According to r2SCAN+rVV10, Sb4 Te1 Y5 (Immm, #71) has a unscreened plasma energy of free electrons of 3.14 eV, a least unscreened plasma energy over polarisations of 2.94 eV, a lowest plasmon of 0.86 eV, an interband onset of 0.96 eV, a width of clear window above plasmon of 0.09 eV and a sunlight absorbed by an opaque piece of 62 %.

According to r²SCAN, scandium zirconium titanium antimonide (ScZrTi₂Sb₂) (I4mm, #107) has a field gradient Vzz (Sc) of -2.43 ×10²¹ V/m², a field gradient's asymmetry (Sc) of 0.09, a quadrupole coupling size (Sc) of 12.9 MHz, a highest NQR line (Sc) of 2.77 MHz, a field gradient Vzz (Zr) of -6.50 ×10²¹ V/m² and a field gradient's asymmetry (Zr) of 0.07.

At the r2SCAN+U level, gallium vanadium fluoride (GaVF₃) (Pm3̄m, #221) shows a distance to the next valence band of its spin of 0.00 eV.

According to r2SCAN shifted to the HSE06 gap, Gd3OsO7 (Amm2) has a refractive index at 589 nm (along a) of 2.53, a refractive index at 589 nm (along b) of 2.29 and a refractive index at 589 nm (along c) of 2.29.

According to r²SCAN, AgIn2SbO6 (R3) has a formation energy of -1.46 eV per atom.

According to r²SCAN, hafnium nickel aluminum silicide (Hf₃NiAl₃Si₂) (P6̄2m, #189) has a states at the Fermi level per eV per atom of its element (Hf 5d) of 0.91, a states at the Fermi level per eV per atom of its element (Ni 3d) of 0.57, a states at the Fermi level per eV per atom of its element (Al 3p) of 0.15 and a states at the Fermi level per eV per atom of its element (Si 3p) of 0.10.

According to r2SCAN+rVV10, Br1 F2 Gd1 (R3̄m, #166) has a Curie temperature of 2.4 K, a mean field temperature of 4.3 K, a Curie Weiss temperature of 4.3 K and a magnon bandwidth of 0.43 meV.

At the r2SCAN+rVV10 level, Br4 F2 Hf1 Tl2 (C2/m, #12) shows a distance to the next valence band of 0.11 eV.

At the HSE level, pseudocubic Si3P4 (P-43m) shows a calculated band gap of 1.01 eV.

According to HSE, zinc manganese palladium oxide (Zn₂MnPd₂O₈) (C2/m, #12) has a calculated band gap of 2.62 eV.

According to r2SCAN+rVV10, manganese chromium selenide (Mn₂CrSe₆) (C2/m, #12) has a shear modulus of 14.4 GPa, a Young's modulus of 38.4 GPa, a Poisson ratio of 0.33, a density of 5.51 g/cm³, a hydrostatic bulk modulus of 34.3 GPa and a universal anisotropy index of 4.6.

According to r²SCAN, manganese rhodium boride (Mn₃Rh₅B₂) (P4/mbm, #127) has a field gradient Vzz (B) of 0.38 ×10²¹ V/m², a field gradient's asymmetry (B) of 0.48, a quadrupole coupling size (B) of 0.376 MHz and a highest NQR line (B) of 0.195 MHz.